{"compound": "BaScCuSe3", "space_group": "P21/m", "method": "PET-MAD-S 1.6 (machine-learned potential)", "remark": "without LO-TO splitting", "top zone-centre optical mode [1/cm]": 259}
{"compound": "TlAsTe2", "space_group": "R3m", "system": "neutral As_Te (site 2 of 2), 28-atom cell, μ_i = μ_i(pure element)", "method": "HSE06", "remark": "doubtful: it includes the strain energy of another functional's geometry", "formation energy E_f [eV]": 0.9}
{"compound": "Ag3VS3Se", "space_group": "R3m", "system": "Cd_Ag, 1/12 substitution", "method": "HSE06", "computed widest DOS gap near the Fermi level E_F [eV]": 1.406, "computed energy gap between occupied and unoccupied states [eV]": 1.406, "net spin magnetisation per cell [μB]": 1, "maximum atom-resolved spin moment [μB]": 1.014}
{"compound": "Cd4HgS4Se", "space_group": "P1", "system": "Sb_S (site 4 of 4), 1/16 substitution", "method": "r²SCAN+D3(BJ)-ATM", "remark": "doubtful: the moment doesn't fit the electron count, so bands are partly filled on this k-mesh", "computed widest DOS gap near the Fermi level E_F [eV]": 0.550, "computed energy gap between occupied and unoccupied states [eV]": 0.000}